{"compound": "individual Rh atom on the (100) surface of Fe", "method": "RPBE", "d(ad–Fe), shortest, most stable site [Å]": 2.48, "height h at the preferred adsorption site, above the top atom of the clean surface [Å]": 1.46, "atoms-in-molecules (AIM) charge at the lowest-energy site [e]": -0.62, "magnitude of the Hirshfeld atomic spin population N↑ − N↓ of the adatom at the minimum-energy site [μ_B]": 1.18}